DFT results

HSE06-D3(BJ)//r²SCAN+rVV10 gives the reaction AsH3(g) → AsH2* + H* (dissociative adsorption; AsH2 goes to the Al atom and H to the N atom) at two bonded surface atoms (bare Al and bare N) on clean AlN(10-10) surface (slab area 1.23 nm² per cell) (remark: its k-points omit Γ, so the gap may be too wide) a theoretical band gap of the thin slab before the reaction step (surface states included) of 4.17 eV, an E_HOMO − E_vac of the slab before the reaction step of -6.33 eV, a vacuum-referenced LUMO level of the slab prior to the reaction of -2.16 eV, a theoretical thin-slab band gap including surface states at the transition state of 3.87 eV and a theoretical band gap Eg of the thin slab with its surface states in the product-adsorbed configuration of 3.52 eV.

HSE06-D3(BJ)//r²SCAN+rVV10 predicts that the etch step *OH + *OH → *O + H2O(g) (H2O forming from OH and a neighbouring OH; once the site has reacted with 2 HF) on pristine (001) facet of monoclinic-phase ZrO2 (supercell cross-section 1.07 nm²) (remark: the surface is metastable, as it has a lower form) has a theoretical band gap of the thin slab at the transition state, including surface states of 5.06 eV, a theoretical thin-slab band gap including surface states after the reaction step and removal of any gaseous product of 5.06 eV, a highest occupied orbital energy ε_HOMO of the slab relative to E_vac (post-step, any volatile product removed) of -8.30 eV and a bottom of the slab's unoccupied states relative to vacuum at the end of the step, with any evolved gas removed of -3.24 eV.

r²SCAN+rVV10 gives the etch step (*N)SiCl3 + HCl(g) → *NH + SiCl4(g) (HCl breaking the last Si-N back bond; once the site has reacted with 2 HCl) on β-Si3N4(0001) at surface densities of 6.0 Cl nm⁻² and 6.0 NH nm⁻² (supercell cross-section 1.50 nm²) (remark: includes the strain of a crowded layer; one edge is a state of the slab's back) a theoretical initial thin-slab band gap including surface states of 4.62 eV, a theoretical band gap of the thin slab at the transition state, including surface states of 4.37 eV and a theoretical thin-slab band gap including surface states after the reaction step and removal of any gaseous product of 4.63 eV.

HSE06-D3(BJ)//r²SCAN+rVV10 predicts that the etch step (*O)2SiF2 + HF(g) → (*O)SiF3 + *OH (HF breaking the Si-O back bond, with a neighbouring group of the surface as the proton's relay; once the site has reacted with 1 HF) on α-quartz SiO2 (10-10) slab, vicinal silanol coverage 7.6 nm⁻² (supercell cross-section 1.31 nm²) has a theoretical initial thin-slab band gap including surface states of 7.31 eV, an E_HOMO − E_vac of the slab before reaction of -9.23 eV, an E_LUMO − E_vac of the slab before reaction of -1.92 eV, a theoretical band gap of the thin slab at the transition state, including surface states of 7.19 eV and a theoretical energy gap Eg of the thin slab with its surface states after reaction, before product desorption of 7.28 eV.